Computed values

Within LC-ωPBE-D3(BJ)/SMD//B3LYP-D4, Si-Br hydrolysis (aq., HF-assisted, Si(SiH₃)₃-Br cluster for post-halogen-etch Si) (with 3 extra explicit water molecules and 1 M etchant, via an associative route) (remark: this method missed its lab check; the change with temperature is unreliable; rough, as its top isn't a saddle) is found to have a log10 of the Eyring rate per bond in s⁻¹ (80 °C, 1 mol/L of etchant) of 5.6. the oxidation of the Si–H bond in the silicon cluster model Si(SiH₃)F₂–H by peracetic acid in water (3 additional explicit water molecules, 1 M etchant, stepwise oxidation) was studied in ωB97M-V/C-PCM//B3LYP-D4 (remark: this method missed its lab check; the change with temperature is unreliable), where its log10 of the Eyring rate per bond in s⁻¹ (80 °C, 1 mol/L of etchant) equals -1.3. Within LC-ωPBE-D3(BJ)/SMD//B3LYP-D4, the aqueous cleavage of the Si-Si bond of Si(AsH2)(SiH3)(OH)-SiH3 (a cluster model of silicon with arsenic) by HF2⁻ (3 further explicit waters, etchant at 1 mol/L, associative path) (remark: this method missed its lab check; the change with temperature is unreliable) is found to have a log10 of the Eyring rate per bond in s⁻¹ (80 °C, 1 mol/L of etchant) of -2.5. Within LC-ωPBE-D3(BJ)/SMD//B3LYP-D4, F⁻-mediated Si–N bond scission in aqueous solution at a Si(NH₂)-NH vertex of the Si₄(NH)₆ cage (silicon nitride cluster model, H on the other vertices) (with 3 extra explicit water molecules and 1 M etchant, via an associative route) (remark: this method missed its lab check; the change with temperature is unreliable; ωB97M-V's Si-N barriers are far below those from measured etch rates) is found to have a log10 of the Eyring rate per bond in s⁻¹ (80 °C, 1 mol/L of etchant) of 2.6. Within LC-ωPBE-D3(BJ)/SMD//B3LYP-D4, the aqueous cleavage of the Si-C bond of Si(CH2SiH3)2(OH)-CH2SiH3 (a cluster model of SiC or SiCO) by OH⁻ (3 further explicit waters, etchant at 1 mol/L, associative path) (remark: this method missed its lab check; the change with temperature is unreliable) is found to have a log10 of the Eyring rate per bond in s⁻¹ (80 °C, 1 mol/L of etchant) of -8.6. Within r2SCAN-D4/SMD//B3LYP-D4, the aqueous SiH₂(OH)-Ge(GeH₃)₃ + HF₂⁻ reaction (Si–Ge cleavage, SiGe cluster model) (with 3 extra explicit water molecules and 1 M etchant, via an associative route) (remark: this method missed its lab check; the change with temperature is unreliable; ωB97M-V's barriers for Ge and SiGe are far above those from measured etch rates) is found to have a log10 of the Eyring rate per bond in s⁻¹ (80 °C, 1 mol/L of etchant) of 4.4. the aqueous Ge(OH)₃-SiH₃ + OH⁻ reaction (Ge–Si cleavage, SiGe cluster model) (with 3 extra explicit water molecules and 1 M etchant, via an associative route) was studied in ωB97M-V/C-PCM//B3LYP-D4 (remark: this method missed its lab check; the change with temperature is unreliable; ωB97M-V's barriers for Ge and SiGe are far above those from measured etch rates), where its log10 of the Eyring rate per bond in s⁻¹ (80 °C, 1 mol/L of etchant) equals 0.7. the wet-etch step in which HF in water breaks the Ge-Te bond of the GeTe cluster model GeH₂(OH)-TeGeH₃ (with 3 extra explicit water molecules and 1 M etchant, via an associative route) was studied in r2SCAN-D4/SMD//B3LYP-D4 (remark: this method missed its lab check; the change with temperature is unreliable), where its log10 of the Eyring rate per bond in s⁻¹ (80 °C, 1 mol/L of etchant) equals 2.2. Within r2SCAN-D4/SMD//B3LYP-D4, H₃PO₄-mediated Si–N bond cleavage in the Si(NH₂)F₂-NH₂ cluster model of SiN_x in water (with 3 extra explicit water molecules and 1 M etchant, via an associative route) (remark: this method missed its lab check; the change with temperature is unreliable; ωB97M-V's Si-N barriers are far below those from measured etch rates) is found to have a log10 of the Eyring rate per bond in s⁻¹ (80 °C, 1 mol/L of etchant) of 4.6 and a log10 of the Eyring rate per bond in s⁻¹ (160 °C, 1 mol/L of etchant) of 6.4. Within PBE0-D3(BJ)/SMD//B3LYP-D4, the aqueous cleavage of the Ge-Ge bond of Ge(GeH3)(OH)2-GeH3 (a cluster model of germanium) by HCl (3 further explicit waters, etchant at 1 mol/L, its parts already together, direct path with no adduct) (remark: this method missed its lab check; the change with temperature is unreliable; ωB97M-V's barriers for Ge and SiGe are far above those from measured etch rates) is found to have a log10 of the Eyring rate per bond in s⁻¹ (80 °C, 1 mol/L of preassociated etchant) of -6.8. Within PBE0-D3(BJ)/SMD//B3LYP-D4, the attack by the O atom of aqueous NH₂OH on SiO₂ (modeled by the Si(OSiH₃)(OH)₂-OSiH₃ cluster) with rupture of the Si–O bond (with 3 extra explicit water molecules and 1 M etchant, via an associative route) (remark: this method missed its lab check; the change with temperature is unreliable) is found to have a log10 of the Eyring rate per bond in s⁻¹ (80 °C, 1 mol/L of etchant) of -1.9. the aqueous cleavage of the Zn-O bond of Zn(OH)(H2O)2-OIn(OH)2(H2O) (a cluster model of an oxide of In, Ga, Zn or Sn, such as IGZO or ITO) by H2O2 (keeping its O-O bond) (1 M etchant, 3 more waters treated explicitly, bond from the metal to the incoming group forms first) was studied in PBE0-D3(BJ)/SMD//B3LYP-D4 (remark: this method missed its lab check; the change with temperature is unreliable; the metal has fewer neighbors than in many solids, so may react far more easily than its film; the metal may hold too few waters; ωB97M-V's barriers on metals are below measured ones; forms with a further bridge, which can be much lower, were left out), where its log10 of the Eyring rate per bond in s⁻¹ (80 °C, 1 mol/L of etchant) equals 7.0. Within PBE0-D3(BJ)/SMD//B3LYP-D4, the aqueous cleavage of the Si-O bond of Si(OSiH3)3-OH (a cluster model of SiO2) by OH⁻ (with 3 extra explicit water molecules and 1 M etchant, via an associative route) (remark: this method missed its lab check; the change with temperature is unreliable) is found to have a log10 of the Eyring rate per bond in s⁻¹ (80 °C, 1 mol/L of etchant) of 1.4. Within r2SCAN-D4/SMD//B3LYP-D4, the wet-etch step in which HF in water breaks the Y-O bond of the Y₂O₃ cluster model Y(OH)₂(H₂O)-OY(OH)₂(H₂O) (1 M etchant, 3 more waters treated explicitly, bond from the metal to the incoming group forms first) (remark: this method missed its lab check; the change with temperature is unreliable; the metal has fewer neighbors than in many solids, so may react far more easily than its film; the metal may hold too few waters; ωB97M-V's barriers on metals are below measured ones; forms with a further bridge, which can be much lower, were left out) is found to have a log10 of the Eyring rate per bond in s⁻¹ (80 °C, 1 mol/L of etchant) of 8.1. Within r2SCAN-D4/SMD//B3LYP-D4, Zr–O bond cleavage in Zr(OH)₃-OZr(OH)₃ (ZrO₂ cluster model) by HO₂⁻ in aqueous solution with the anion's O–O bond left intact (1 M etchant, 3 more waters treated explicitly, bond from the metal to the incoming group forms first) (remark: this method missed its lab check; the change with temperature is unreliable; the metal has fewer neighbors than in many solids, so may react far more easily than its film; the metal may hold too few waters; ωB97M-V's barriers on metals are below measured ones; forms with a further bridge, which can be much lower, were left out) is found to have a log10 of the Eyring rate per bond in s⁻¹ (80 °C, 1 mol/L of etchant) of 6.0. Si–O scission (cluster: Si(CH₃)(OH)₂-OSiH₃, model for: low-k SiCOH, etchant: aq. H₃PO₄ with H₃O⁺) (with 3 extra water molecules treated explicitly, 1 mol L⁻¹ preassembled etchant, via an associative pathway) was studied in LC-ωPBE-D3(BJ)/SMD//B3LYP-D4 (remark: this method missed its lab check; the change with temperature is unreliable), where its log10 of the Eyring rate per bond in s⁻¹ (80 °C, 1 mol/L of preassociated etchant) equals 0.3 and its log10 of the Eyring rate per bond in s⁻¹ (160 °C, 1 mol/L of preassociated etchant) equals 0.6. Within LC-ωPBE-D3(BJ)/SMD//B3LYP-D4, the aqueous oxidation of the Si-H bond of Si(SiH3)(PH2)(OH)-H (a cluster model of silicon with phosphorus) by peracetic acid (3 additional explicit water molecules, 1 M etchant, stepwise oxidation) (remark: this method missed its lab check; the change with temperature is unreliable) is found to have a log10 of the Eyring rate per bond in s⁻¹ (80 °C, 1 mol/L of etchant) of -8.7. Within PBE0-D3(BJ)/SMD//B3LYP-D4, the aqueous cleavage of the Si-N bond of Si(NH2)2-NH in the ring Si(NH2)2NH(SiH2NH)2 (a cluster model of silicon nitride) by F⁻ (with 3 extra explicit water molecules and 1 M etchant, via an associative route) (remark: this method missed its lab check; the change with temperature is unreliable; ωB97M-V's Si-N barriers are far below those from measured etch rates) is found to have a log10 of the Eyring rate per bond in s⁻¹ (80 °C, 1 mol/L of etchant) of -0.6. Within DLPNO-CCSD(T)/CBS//B3LYP-D4 plus ωB97M-V/SMD solvation, the aqueous cleavage of the Si-H bond of Si(OSiH3)(SiH3)(OH)-H (a cluster model of silicon with oxygen) by F⁻ (with 3 extra explicit water molecules and 1 M etchant, via an associative route) (remark: this method missed its lab check; the change with temperature is unreliable) is found to have a log10 of the Eyring rate per bond in s⁻¹ (80 °C, 1 mol/L of etchant) of -0.3. Within PBE0-D3(BJ)/SMD//B3LYP-D4, the aqueous cleavage of the Si-O bond of Si(NHSiH3)(OSiH3)(OH)-OSiH3 (a cluster model of silicon oxynitride) by H3PO4 (3 further explicit waters, etchant at 1 mol/L, associative path) (remark: this method missed its lab check; the change with temperature is unreliable) is found to have a log10 of the Eyring rate per bond in s⁻¹ (80 °C, 1 mol/L of etchant) of 1.4 and a log10 of the Eyring rate per bond in s⁻¹ (160 °C, 1 mol/L of etchant) of 1.3. Within r2SCAN-D4/SMD//B3LYP-D4, aqueous Si-Br bond breaking on post-halogen-etch Si (SiH₂(SiH₃)-Br cluster) with HF as the attacking species (with 3 extra explicit water molecules and 1 M etchant, via an associative route) (remark: this method missed its lab check; the change with temperature is unreliable; rough, as its top isn't a saddle) is found to have a log10 of the Eyring rate per bond in s⁻¹ (80 °C, 1 mol/L of etchant) of 6.8. the aqueous cleavage of the Ge-Si bond of Ge(OSiH3)(SiH3)2-SiH3 (a cluster model of SiGe under its native oxide) by F⁻ (with 3 extra explicit water molecules and 1 M etchant, via an associative route) was studied in PBE0-D3(BJ)/SMD//B3LYP-D4 (remark: this method missed its lab check; the change with temperature is unreliable; ωB97M-V's barriers for Ge and SiGe are far above those from measured etch rates), where its log10 of the Eyring rate per bond in s⁻¹ (80 °C, 1 mol/L of etchant) equals -11.3. Within ωB97M-V/C-PCM//B3LYP-D4, the aqueous-phase hydrolysis of the Ga-P linkage by water in the Ga(OH)₂(H₂O)-PH₂ cluster representing GaP (1 further explicit water, in pure water, hydrolysis) (remark: this method missed its lab check; the change with temperature is unreliable; the metal has fewer neighbors than in many solids, so may react far more easily than its film; the metal may hold too few waters; ωB97M-V's barriers on metals are below measured ones) is found to have a log10 of the Eyring rate per bond in s⁻¹ (80 °C, in pure water) of 1.2 and a log10 of the Eyring rate per bond in s⁻¹ (160 °C, in pure water) of 2.0. Within ωB97M-V/C-PCM//B3LYP-D4, HF-mediated hydrolytic cleavage of the Si–Cl bond of SiCl₂(OH)-Cl in water (with 3 extra explicit water molecules and 1 M etchant, via an associative route) (remark: this method missed its lab check; the change with temperature is unreliable) is found to have a log10 of the Eyring rate per bond in s⁻¹ (80 °C, 1 mol/L of etchant) of 3.1. Within LC-ωPBE-D3(BJ)/SMD//B3LYP-D4, the aqueous cleavage of the Si-B bond of SiH2(OH)-BH3⁻ (a cluster model of boron-doped silicon) by OH⁻ (3 extra explicit H2O, [etchant] = 1 M, direct route, no adduct) (remark: this method missed its lab check; the change with temperature is unreliable; continuum solvation is poor at so high a charge) is found to have a log10 of the Eyring rate per bond in s⁻¹ (80 °C, 1 mol/L of etchant) of -12.4. Within ωB97M-V/C-PCM//B3LYP-D4, the aqueous-phase reaction of the OH⁻ anion with the cyclic silicon nitride cluster Si(OH)₂NH(SiH₂NH) that breaks the Si–N bond of Si(OH)₂-NH (with 3 extra explicit water molecules and 1 M etchant, via an associative route) (remark: this method missed its lab check; the change with temperature is unreliable; ωB97M-V's Si-N barriers are far below those from measured etch rates) is found to have a log10 of the Eyring rate per bond in s⁻¹ (80 °C, 1 mol/L of etchant) of 5.4. Within ωB97M-V/C-PCM//B3LYP-D4, Si(GeH₃)(SiH₃)(OH)-H + HF (Si-H cleavage in water, SiGe cluster model) (with 3 extra explicit water molecules and 1 M etchant, via an associative route) (remark: this method missed its lab check; the change with temperature is unreliable) is found to have a log10 of the Eyring rate per bond in s⁻¹ (80 °C, 1 mol/L of etchant) of 0.4. Within PBE0-D3(BJ)/SMD//B3LYP-D4, the aqueous cleavage of the Si-N bond of Si(CH3)(NH2)2-NHSiH3 (a cluster model of SiCN) by H3PO4 (3 further explicit waters, etchant at 1 mol/L, associative path) (remark: this method missed its lab check; the change with temperature is unreliable; probably overstates the barrier, as another protonated group would leave first; ωB97M-V's Si-N barriers are far below those from measured etch rates) is found to have a log10 of the Eyring rate per bond in s⁻¹ (80 °C, 1 mol/L of etchant) of 5.4 and a log10 of the Eyring rate per bond in s⁻¹ (160 °C, 1 mol/L of etchant) of 6.6. the Br₂-induced oxidation in water of the In–As linkage in an In(OH)₂(H₂O)–AsH₂ cluster representing InAs (3 additional explicit water molecules, 1 M etchant, stepwise oxidation) was studied in LC-ωPBE-D3(BJ)/SMD//B3LYP-D4 (remark: this method missed its lab check; the change with temperature is unreliable; another path, with a much lower barrier, may be taken instead; rough, as its top isn't a saddle; the metal has fewer neighbors than in many solids, so may react far more easily than its film; the metal may hold too few waters; ωB97M-V's barriers on metals are below measured ones), where its log10 of the Eyring rate per bond in s⁻¹ (80 °C, 1 mol/L of etchant) equals 9.0. the aqueous-phase hydrolysis of the Ge-Si linkage by water in the Ge(SiH₃)F₂-SiH₃ cluster representing SiGe (3 additional explicit water molecules, pure water, direct pathway without an adduct) was studied in r2SCAN-D4/SMD//B3LYP-D4 (remark: this method missed its lab check; the change with temperature is unreliable; ωB97M-V's barriers for Ge and SiGe are far above those from measured etch rates), where its log10 of the Eyring rate per bond in s⁻¹ (80 °C, in pure water) equals -10.6 and its log10 of the Eyring rate per bond in s⁻¹ (160 °C, in pure water) equals -7.7. the aqueous cleavage of the In-As bond of In(OH)2(H2O)-AsH2 (a cluster model of InAs) by water (helped by NH3) (3 further explicit waters, etchant at 1 mol/L, a path on which the metal first binds the new group) was studied in r2SCAN-D4/SMD//B3LYP-D4 (remark: this method missed its lab check; the change with temperature is unreliable; the metal has fewer neighbors than in many solids, so may react far more easily than its film; the metal may hold too few waters; ωB97M-V's barriers on metals are below measured ones), where its log10 of the Eyring rate per bond in s⁻¹ (80 °C, 1 mol/L of etchant) equals -1.2. the aqueous Si(OSiH₃)F₂-OSiH₃ + H₂PO₄⁻ reaction (Si–O cleavage, SiO₂ cluster model) (with 3 extra explicit water molecules and 1 M etchant, via an associative route) was studied in PBE0-D3(BJ)/SMD//B3LYP-D4 (remark: this method missed its lab check; the change with temperature is unreliable), where its log10 of the Eyring rate per bond in s⁻¹ (80 °C, 1 mol/L of etchant) equals 4.2 and its log10 of the Eyring rate per bond in s⁻¹ (160 °C, 1 mol/L of etchant) equals 3.8.